Calculated properties

According to r2SCAN, Cr1 Cu1 Ga2 Ir2 Mn2 (P-4m2, #115) has a magnetic moment of 1.4 μB per atom. According to r2SCAN, Cd1 O4 Sr3 (Pm-3m, #221) has an E_form of -2.5 eV per atom.